{"compound": "lautite (CuAsS)", "method": "r²SCAN+SOC", "DOS within ~0.4 eV of EF [states/eV per atom]": 0.073}
{"compound": "tetragonal HfCoSi", "space_group": "P4/nmm", "system": "Cu_Co, 1 in 8", "method": "WC", "DOS within ~0.4 eV of EF [states/eV per atom]": 0.665}
{"compound": "MgCu2O3", "space_group": "Pmmn", "system": "C substituting for O (5-fold site), 16.7% C", "method": "optPBE-vdW", "DOS within ~0.4 eV of EF [states/eV per atom]": 0.351}
{"compound": "rhombohedral Sc4IrCu2Zn", "space_group": "R-3m", "system": "Va_Zn^0, 32-atom cell", "method": "DFT (LDA)", "DOS within ~0.4 eV of EF [states/eV per atom]": 0.761}
{"compound": "monoclinic Ca2Pt2GaSn3", "space_group": "Cm", "method": "r²SCAN+SOC", "DOS within ~0.4 eV of EF [states/eV per atom]": 0.313}
{"compound": "HfTi2NbN4", "space_group": "Cmmm", "method": "DFT (r2SCAN)", "DOS within ~0.4 eV of EF [states/eV per atom]": 0.409}
{"compound": "trigonal TaPtS2Se2", "space_group": "P3m1", "system": "Nb_Ta, 1 in 4", "method": "DFT (r2SCAN)", "DOS within ~0.4 eV of EF [states/eV per atom]": 0.300}
{"compound": "monoclinic SrCu3", "space_group": "C2/m", "system": "Ba_Sr (20-fold site), 1 in 9", "method": "hybrid DFT (HSE06)", "DOS within ~0.4 eV of EF [states/eV per atom]": 0.367}